First-principles data

When rhombohedral In7GaAsSb7 (space group R3m) (+1.2% uniaxial strain parallel to [0001]) is calculated with DFT (PBE), the strain energy is 1.001 meV/atom and the uniaxial normal stress (compression negative) is 0.777 GPa.

When zinc blende indium antimonide (+2% equibiaxial strain in (111)) is calculated with PBE+D4, the strain energy is 7.103 meV/atom and the ⟨σ∥⟩ (tension positive) is 1.597 GPa.

We ran MACE-MPA-0 (machine-learned potential) on monoclinic Ge2Sb2Se5 (space group Cm) (-0.8% equibiaxial strain in (010)) and found that its strain energy is -2.726 meV/atom and its ⟨σ∥⟩ (tension positive) is -0.265 GPa.

When orthorhombic Sr2Hf2SiCl5 (space group Immm) ((010)-plane biaxial strain: +1%, cell clamped out of plane) is calculated with MACE-MPA-0 (machine-learned potential), the strain energy is 1.508 meV/atom and the ⟨σ∥⟩ (tension positive) is 0.958 GPa.

We ran PET-OMat-S+D3(BJ) (machine-learned potential) on rhombohedral In3GaO6 (space group R3) (+2% equibiaxial strain in (0001)) and found that its strain energy is 9.797 meV/atom and its ⟨σ∥⟩ (tension positive) is 6.380 GPa.

When trigonal AlBN2 (space group P3m1) (-1.2% equibiaxial strain in (0001)) is calculated with HSE06 hybrid DFT (remark: doubtful: it includes the strain energy of another functional's geometry), the strain energy is -1.762 meV/atom.

When HfZrN (space group Pm) (-0.75% biaxial strain in the (001) plane) is calculated with PET-OMat-S (machine-learned potential), the strain energy is 1.898 meV/atom and the ⟨σ∥⟩ (tension positive) is -0.030 GPa.

When Ti3V2N5 (space group Immm) (-1% uniaxial strain along [100]) is calculated with PET-MAD-S 1.6 (machine-learned potential), the strain energy is 0.993 meV/atom and the uniaxial normal stress (compression negative) is -3.476 GPa.

We ran HSE06 hybrid DFT on monoclinic WMoSi4 (space group P2) (-1.5% equibiaxial strain in (001)) (remark: doubtful: it includes the strain energy of another functional's geometry) and found that its strain energy is 10.61 meV/atom.

We ran DFT (PBEsol) on orthorhombic BaPbZr2O6 (space group Pmm2) (-1.6% uniaxial strain parallel to [001]) and found that its strain energy is 2.441 meV/atom and its uniaxial normal stress (compression negative) is -3.442 GPa.

When monoclinic Ga6P2As3Sb (space group Cm) (+4.5% shear, axes [100] and [010]) is calculated with GFN1-xTB (tight binding), the strain energy is 3.977 meV/atom and the shear stress τ is 1.169 GPa.

When W4Mo3 (space group Fmmm) (+0.5% biaxial strain in the (001) plane) is calculated with PET-OMat-S (machine-learned potential), the strain energy is 1.212 meV/atom and the ⟨σ∥⟩ (tension positive) is 2.353 GPa.